{"formula": "amorphous multicomponent oxide with In, Ga and Zn cations in a mole ratio of 4:1:1", "case": "O atom (bonded to 3 In and 1 Ga at 1.88 to 2.58 Å), defect-free, quenched sample 3", "xc": "LAK on r2SCAN geometries", "remark": "such values missed their lab check; a learned potential made the glass", "¹⁷O NMR quadrupolar coupling parameter C_Q [MHz]": -3.46}
{"formula": "α-cristobalite SiO2(101) with 4.9 single silanols per nm²", "case": "band of the bend of OH bonded to Hf and Si (mixed with the wag of NH2 bonded to Hf and N; 2 modes per cell) at the reacting site after the step O-HfCl3* + N2H4 → O-HfCl2(NHNH2)* + HCl (earlier: HfCl4 binds at O-H and loses Cl as HCl), 1.6 nm² cell", "xc": "GGA-PBEsol", "remark": "such values missed their lab check in r2SCAN+rVV10; the product may have lower forms", "intensity-weighted band center in the harmonic approximation [1/cm]": 1048}
{"formula": "an isolated pair of neutral Pt and Bi atoms", "case": "lowest electronic state found, positive if the Bi end is positive", "xc": "scalar-relativistic r2SCAN", "μ(R = 0.45 Å) [D]": -0.45, "μ(R = 0.5 Å) [D]": 1.27, "μ(R = 0.6 Å) [D]": 2.35, "μ(R = 0.7 Å) [D]": 2.53, "μ(R = 0.8 Å) [D]": 2.67, "μ(R = 0.9 Å) [D]": 2.74}
{"formula": "an In dangling bond (backed by two P and one O) near the interface of Al2O3 on In-terminated InP(001)", "case": "0.5 Å into the InP from interface 1, the upper cation-terminated (001) face of InP against Al2O3, total charge +1, reaction: In-H + H in a bond of the channel → bare In + H2", "xc": "r2SCAN + harmonic transition-state theory", "remark": "one path at one site in one model; the bonds that change differ from those named; an end point may not be fully relaxed; only H's modes are counted; no tunnelling; not checked against measurements", "reverse-rate isotope ratio, H over D, at T = 125 °C": 4.1, "reverse-rate isotope ratio, H over D, at T = 400 °C": 2.8}
{"formula": "diamond cubic Si", "case": "C_Si-Va_Si, net spin 1 μB at charge +1 and 0 μB at charge 0", "xc": "HSE06 + one-dimensional multiphonon theory", "remark": "the spin is unsure; may be a broken-symmetry spin state; the carrier changes its orbital on the way; such values missed their lab check badly, and real capture can be far faster", "direct non-radiative multiphonon capture cross-section for holes at 300 K, defect initially in charge state 0 [cm²]": 3e-14, "direct non-radiative multiphonon capture cross-section for holes at 150 K, defect initially in charge state 0 [cm²]": 2.9e-14, "direct non-radiative multiphonon capture cross-section for holes at 450 K, defect initially in charge state 0 [cm²]": 2.8e-14, "hole trapping coefficient at 300 K via direct multiphonon emission, trap charge state 0 prior to capture [cm³/s]": 4.6e-07, "activation energy of the hole capture cross section near 300 K for charge state 0 [eV]": 0.00}
{"formula": "amorphous HfO2 with 6.7 OH per nm²", "case": "reaction C3H9OSi* + H2O → C3H10OSi + OH* at a full inhibitor layer of (dimethylamino)trimethylsilane (bound by SiMe3(NMe2) + H* → SiC3H9* + C2H7N; 2.5 per nm²), 1.19 nm² cell, gas at 10 Pa", "xc": "transition-state theory on HSE06-D3(BJ)//r2SCAN+rVV10", "remark": "r2SCAN+rVV10 missed its lab check on layers' densities and losses; one patch of a glass that a learned potential made", "common logarithm of the net per-site reaction rate in s⁻¹ at 150 °C, competition from other reactions ignored": -1.7, "common logarithm of the net per-site reaction rate in s⁻¹ at 250 °C, competition from other reactions ignored": -1.3, "common logarithm of the net per-site reaction rate in s⁻¹ at 350 °C, competition from other reactions ignored": -1.0, "common logarithm of the net per-site reaction rate in s⁻¹ at 450 °C, competition from other reactions ignored": -0.8}
{"formula": "pair of neutral Y and Ru atoms in vacuum", "case": "lowest electronic state found, relative to the separate atoms", "xc": "scalar-relativistic r2SCAN", "remark": "not checked against measurements", "interaction energy ΔE_int at 0.3 Å [eV]": 10311.9, "interaction energy ΔE_int at 0.35 Å [eV]": 6986.4, "interaction energy ΔE_int at 0.4 Å [eV]": 4971.4, "interaction energy ΔE_int at 0.45 Å [eV]": 3493.2, "interaction energy ΔE_int at 0.5 Å [eV]": 2506.7, "interaction energy ΔE_int at 0.6 Å [eV]": 1402.2}
{"formula": "beta-Si₃N₄", "case": "Al_Si, charge 0, spin 1/2, about Cs symmetry, nucleus: N with 3 Si at 1.74 to 1.76 Å, 2.82 Å from the atom with the most spin, mean of 2 alike", "xc": "HSE", "spin-up minus spin-down p occupation in the atom's PAW sphere [electrons]": 0.081}
{"formula": "decomposition of surface-bound CO to surface-bound carbon and oxygen atoms on cobalt/silicon-terminated CoSi(100)", "xc": "RPBE//rev-vdW-DF2", "activation energy from the adsorbed reactant [eV]": 3.03, "apparent activation energy relative to the gas-phase reactant [eV]": 1.31}
{"formula": "P-doped silica glass (PSG, atomic P/Si = 1/8, Si₃₂P₄O₇₄ supercell)", "case": "reaction Si-O + H2O → Si-OH + H-O of one molecule with one Si-O bond, lowest found in a search over such bonds", "xc": "rev-vdW-DF2 on r2SCAN+rVV10 geometries", "remark": "the same calculation in r2SCAN+rVV10 missed its lab check on reaction energies; the glass is a bond-switching model", "energy of reaction from the separated gas molecule and glass, negative when energetically favored [eV]": -0.67}
{"formula": "wurtzite AlN", "sg": "P63mc", "case": "vacancy of N, charge 0, spin 1/2, about Cs symmetry, nucleus: Al with 4 N at 1.88 to 1.89 Å, 3.05 Å from the atom with the most spin", "xc": "HSE", "remark": "the isotropic part lacks core polarization", "a_iso(²⁷Al) [MHz]": 20.2, "²⁷Al dipolar hyperfine coupling b (A∥ = a_iso + 2b) [MHz]": 1.68}
{"formula": "transformation of Ti(OH)₃(NHTi(OH)₃) into Ti(OH)₃(NH₂) and TiF(OH)₃ by reaction with HF under aqueous conditions", "case": "undissociated molecules at 1 mol/L in pure water, no explicit solvent", "xc": "ωB97M-V/SMD//B3LYP-D4", "remark": "checked against only a few measurements; the continuum hydrates HF too weakly", "Gibbs free energy of reaction at 25 °C [kJ mol⁻¹]": -124.3, "reaction electronic energy [kJ mol⁻¹]": -107.8}